Simulation summary

CaInF<sub>6</sub> (space group Fm-3m, #225)
functional: r²SCAN
minimum In–F interatomic distance: 2.07 Å
minimum Ca–F interatomic distance: 2.24 Å

EuLu<sub>2</sub>O<sub>4</sub> (space group Pnma, #62)
functional: r²SCAN
minimum Lu–O interatomic distance: 2.17 Å
minimum Eu–O interatomic distance: 2.56 Å

Rb3U2PuS6 (space group C2/m)
functional: r²SCAN+rVV10
minimum U–S interatomic distance: 2.82 Å
minimum Pu–S interatomic distance: 2.83 Å
minimum Rb–S interatomic distance: 3.31 Å

RbCdIn2Cl5 (space group I4/mcm)
functional: r²SCAN+rVV10
minimum Cd–Cl interatomic distance: 2.48 Å
minimum In–Cl interatomic distance: 3.05 Å
minimum Rb–Cl interatomic distance: 3.37 Å

Rb2LiYAt6 (space group Fm-3m)
functional: r²SCAN+rVV10
minimum Li–At interatomic distance: 2.99 Å
minimum Y–At interatomic distance: 3.08 Å
minimum Rb–At interatomic distance: 4.29 Å

Co2Ir (space group Pnma)
functional: r²SCAN
minimum Co–Ir interatomic distance: 2.54 Å

Mg3GaSn2 (space group C2/c)
functional: r²SCAN
minimum Mg–Ga interatomic distance: 2.92 Å
minimum Mg–Sn interatomic distance: 3.00 Å

Ba<sub>2</sub>AlSbO<sub>6</sub> (space group Fm-3m, #225)
functional: r²SCAN
minimum Al–O interatomic distance: 1.97 Å
minimum Sb–O interatomic distance: 2.01 Å
minimum Ba–O interatomic distance: 2.82 Å

Sr<sub>2</sub>ZnNpO<sub>6</sub> (space group C2/m, #12)
functional: r²SCAN
minimum Np–O interatomic distance: 2.05 Å
minimum Zn–O interatomic distance: 2.09 Å
minimum Sr–O interatomic distance: 2.51 Å

Ra<sub>2</sub>YCr<sub>3</sub>O<sub>8</sub> (space group P4/mmm, #123)
functional: r²SCAN+U
minimum Cr–O interatomic distance: 1.88 Å
minimum Y–O interatomic distance: 2.42 Å
minimum Ra–O interatomic distance: 2.78 Å

Tl<sub>4</sub>SnSe<sub>4</sub> (space group P2<sub>1</sub>/c, #14)
functional: r²SCAN+rVV10
minimum Sn–Se interatomic distance: 2.54 Å
minimum Tl–Se interatomic distance: 3.05 Å

CoNi2Pd3 (space group Pmmn)
functional: r²SCAN
minimum Ni–Pd interatomic distance: 2.57 Å
minimum Co–Pd interatomic distance: 2.58 Å

Ca<sub>2</sub>MgCu<sub>6</sub> (space group P-3m1, #164)
functional: r²SCAN
distance between nearest copper atoms: 2.44 Å
minimum Mg–Cu interatomic distance: 2.70 Å
minimum Ca–Cu interatomic distance: 3.04 Å

La2Cu3Au2 (space group C2/m)
functional: r²SCAN
distance between nearest copper atoms: 2.37 Å
minimum Cu–Au interatomic distance: 2.65 Å
minimum La–Au interatomic distance: 3.09 Å

ScHfPtCu (space group F-43m, #216)
functional: r²SCAN
minimum Hf–Pt interatomic distance: 2.83 Å
minimum Sc–Cu interatomic distance: 2.83 Å
minimum Sc–Pt interatomic distance: 2.83 Å

V<sub>5</sub>GeB<sub>2</sub> (space group I4/mcm, #140)
functional: r²SCAN
distance between nearest boron atoms: 1.90 Å
minimum V–B interatomic distance: 2.22 Å
minimum V–Ge interatomic distance: 2.49 Å